Relaxed structures from a DFT study of a neutral Bi atom on Si's site in clean Si(111)-2×2 with adatoms

They can include metastable forms and reference structures, such as a clean host or a free molecule. Learned potentials proposed many of the starting structures, and made any amorphous part.

A slab (BiH12Si122, net moment 1 μB), relaxed in r2SCAN+rVV10 with the first 36 atoms held:
135
Lattice="13.3149 0 0 6.6575 11.5311 0 0 0 27.5" pbc="T T F"
H 4.438 0 6
H 11.096 0 6
H 1.11 1.922 6
H 7.767 1.922 6
H 4.438 3.844 6
H 11.096 3.844 6
H 7.767 5.766 6
H 14.425 5.766 6
H 4.438 7.687 6
H 11.096 7.687 6
H 7.767 9.609 6
H 14.425 9.609 6
Si 4.438 0 7.49
Si 11.096 0 7.49
Si 1.11 1.922 7.49
Si 7.767 1.922 7.49
Si 4.438 3.844 7.49
Si 11.096 3.844 7.49
Si 7.767 5.766 7.49
Si 14.425 5.766 7.49
Si 4.438 7.687 7.49
Si 11.096 7.687 7.49
Si 7.767 9.609 7.49
Si 14.425 9.609 7.49
Si 0 0 8.275
Si 6.657 0 8.275
Si 3.329 1.922 8.275
Si 9.986 1.922 8.275
Si 6.658 3.844 8.275
Si 13.315 3.844 8.275
Si 3.329 5.766 8.275
Si 9.986 5.766 8.275
Si 6.657 7.687 8.275
Si 13.315 7.687 8.275
Si 9.986 9.609 8.275
Si 16.644 9.609 8.275
Si 0.006 0.007 10.626
Si 3.317 1.921 10.625
Si 10.007 1.886 10.623
Si 13.328 3.836 10.624
Si 6.622 3.852 10.611
Si 9.997 5.801 10.611
Si 16.642 5.767 10.639
Si 6.657 7.688 10.623
Si 13.322 7.697 10.625
Si 9.986 9.612 10.639
Si 16.634 9.607 10.626
Si 13.315 11.516 10.624
Si 8.877 3.843 11.225
Si 2.218 0.002 11.442
Si 5.544 1.909 11.374
Si 12.22 1.926 11.443
Si 2.224 3.843 11.442
Si 5.547 5.78 11.441
Si 12.219 5.763 11.374
Si 8.865 7.695 11.441
Si 15.533 7.689 11.442
Si 12.204 9.604 11.442
Si 18.86 9.614 11.376
Si 15.523 11.521 11.443
Si 5.489 1.901 13.705
Si 12.253 5.806 13.705
Si 18.859 9.617 13.708
Si 2.215 0.007 13.807
Si 12.26 1.886 13.809
Si 2.219 3.837 13.807
Si 5.501 5.792 13.808
Si 8.878 7.741 13.808
Si 15.53 7.695 13.807
Si 12.211 9.606 13.807
Si 15.538 11.466 13.809
Bi 8.875 3.846 13.851
Si 4.433 0.004 14.569
Si 1.142 1.916 14.649
Si 4.452 3.817 14.571
Si 14.423 5.772 14.569
Si 11.112 7.663 14.571
Si 17.748 7.744 14.568
Si 7.72 9.642 14.568
Si 14.413 9.578 14.649
Si 17.772 11.499 14.577
Si 7.597 1.7 14.66
Si 11.373 3.88 14.66
Si 7.641 5.984 14.743
Si 4.483 0.066 16.928
Si 4.474 3.775 16.925
Si 14.345 5.76 16.928
Si 11.137 7.622 16.925
Si 17.786 7.765 16.926
Si 7.683 9.62 16.926
Si 17.792 11.465 16.925
Si 1.111 1.921 17.027
Si 7.685 1.897 16.984
Si 11.158 3.902 16.984
Si 14.425 9.608 17.027
Si 7.753 5.789 17.087
Si 16.644 5.769 17.347
Si 9.983 9.61 17.347
Si 9.99 1.916 17.362
Si 3.323 1.918 17.839
Si 13.321 7.691 17.839
Si 13.316 0.01 17.85
Si 6.649 3.848 17.851
Si 13.343 3.835 17.883
Si 9.987 5.775 17.851
Si 6.645 7.709 17.867
Si 16.634 9.614 17.85
Si 13.308 11.503 17.883
Si 9.982 1.929 19.637
Si 16.641 5.772 19.619
Si 9.982 9.615 19.619
Si 3.475 1.925 20.242
Si 13.239 7.562 20.242
Si 6.607 0.118 20.275
Si 6.61 3.723 20.253
Si 13.238 3.946 20.275
Si 10.115 5.746 20.253
Si 6.575 7.829 20.264
Si 16.772 9.641 20.251
Si 19.881 11.436 20.251
Si 5.441 5.765 20.746
Si 15.592 7.605 20.741
Si 8.93 7.78 20.746
Si 8.919 11.44 20.741
Si 8.954 0.141 20.791
Si 12.045 1.926 20.791
Si 8.952 3.713 20.788
Si 15.588 3.943 20.754
Si 12.092 9.612 20.754
Si 5.55 1.927 21.344
Si 12.199 5.766 21.344
Si 18.85 9.631 21.355
Si 3.334 5.772 22.02
Si 9.978 9.608 22.02
Si 9.984 1.926 22.21

A slab (BiH12Si122, net moment 1 μB), relaxed in r2SCAN+rVV10 with the first 36 atoms held:
135
Lattice="13.3149 0 0 6.6575 11.5311 0 0 0 27.5" pbc="T T F"
H 4.438 0 6
H 11.096 0 6
H 1.11 1.922 6
H 7.767 1.922 6
H 4.438 3.844 6
H 11.096 3.844 6
H 7.767 5.766 6
H 14.425 5.766 6
H 4.438 7.687 6
H 11.096 7.687 6
H 7.767 9.609 6
H 14.425 9.609 6
Si 4.438 0 7.49
Si 11.096 0 7.49
Si 1.11 1.922 7.49
Si 7.767 1.922 7.49
Si 4.438 3.844 7.49
Si 11.096 3.844 7.49
Si 7.767 5.766 7.49
Si 14.425 5.766 7.49
Si 4.438 7.687 7.49
Si 11.096 7.687 7.49
Si 7.767 9.609 7.49
Si 14.425 9.609 7.49
Si 0 0 8.275
Si 6.657 0 8.275
Si 3.329 1.922 8.275
Si 9.986 1.922 8.275
Si 6.658 3.844 8.275
Si 13.315 3.844 8.275
Si 3.329 5.766 8.275
Si 9.986 5.766 8.275
Si 6.657 7.687 8.275
Si 13.315 7.687 8.275
Si 9.986 9.609 8.275
Si 16.644 9.609 8.275
Si 0.004 0.007 10.627
Si 3.278 1.922 10.61
Si 9.996 1.922 10.637
Si 13.318 3.837 10.625
Si 6.684 3.89 10.609
Si 9.979 5.767 10.627
Si 16.639 5.774 10.637
Si 6.662 7.682 10.626
Si 13.318 7.695 10.627
Si 9.981 9.601 10.638
Si 16.635 9.61 10.625
Si 13.339 11.488 10.61
Si 5.549 1.925 11.132
Si 8.888 0.005 11.443
Si 12.214 1.922 11.443
Si 8.89 3.84 11.443
Si 15.532 3.856 11.443
Si 5.538 5.775 11.443
Si 12.206 5.764 11.374
Si 8.873 7.681 11.445
Si 15.529 7.695 11.442
Si 12.194 9.602 11.447
Si 18.861 9.61 11.374
Si 8.875 11.518 11.447
Bi 5.541 1.91 13.719
Si 12.205 5.763 13.705
Si 18.86 9.608 13.705
Si 12.218 1.921 13.808
Si 8.92 3.886 13.81
Si 15.477 3.86 13.811
Si 5.562 5.825 13.81
Si 8.872 7.679 13.811
Si 15.526 7.698 13.808
Si 12.216 9.547 13.815
Si 8.817 11.51 13.815
Si 15.576 11.49 13.811
Si 11.146 3.877 14.568
Si 14.369 5.79 14.568
Si 11.103 7.62 14.572
Si 17.757 7.747 14.568
Si 7.705 9.582 14.572
Si 17.802 11.495 14.568
Si 1.108 1.921 14.651
Si 7.969 1.924 14.662
Si 4.339 4.019 14.662
Si 7.769 5.769 14.651
Si 14.424 9.607 14.651
Si 10.986 11.342 14.682
Si 11.139 3.923 16.926
Si 14.336 5.773 16.926
Si 11.134 7.618 16.924
Si 4.484 7.765 16.926
Si 7.688 9.608 16.923
Si 17.803 11.458 16.925
Si 4.463 0.043 16.996
Si 7.712 1.92 16.988
Si 14.416 1.92 17.026
Si 4.463 3.796 16.987
Si 7.773 5.777 17.025
Si 14.426 9.602 17.025
Si 10.017 1.923 17.372
Si 16.629 5.793 17.372
Si 9.972 9.585 17.387
Si 13.319 3.841 17.841
Si 6.669 3.865 17.848
Si 16.638 9.612 17.841
Si 0.007 0.002 17.852
Si 3.305 1.923 17.861
Si 9.982 5.769 17.852
Si 6.662 7.686 17.851
Si 13.312 7.695 17.852
Si 13.327 11.511 17.861
Si 9.991 1.925 19.64
Si 16.639 5.773 19.64
Si 9.979 9.6 19.658
Si 13.243 3.972 20.244
Si 16.79 9.613 20.244
Si 6.576 0.1 20.261
Si 3.456 1.903 20.262
Si 6.585 3.722 20.253
Si 10.119 5.788 20.254
Si 13.227 7.586 20.253
Si 6.61 7.813 20.253
Si 6.61 11.406 20.253
Si 8.929 0.097 20.754
Si 12.108 1.916 20.761
Si 8.939 3.756 20.753
Si 2.276 3.938 20.754
Si 5.439 5.776 20.753
Si 15.576 7.603 20.761
Si 8.948 7.812 20.805
Si 12.048 9.607 20.794
Si 8.951 11.396 20.793
Si 5.546 1.918 21.341
Si 12.203 5.77 21.344
Si 5.553 9.609 21.344
Si 9.997 1.923 22.037
Si 16.638 5.777 22.036
Si 9.982 9.606 22.212
